DD-PBE0 on HSE06 geometries predicts that an oxygen interstitial (O_i) in monoclinic zirconium(IV) oxide (space group P2_1/c, no. 14) (charge -1, spin 1/2, about C1 symmetry, nucleus: Zr with 8 O at 2.06 to 2.37 Å, 2.36 Å from the atom with the most spin) (remark: this charge is never the stable one; the isotropic part is numerically unsure by about 3 MHz; the isotropic part lacks core polarization) has an a_iso(⁹¹Zr) of 3.87 MHz.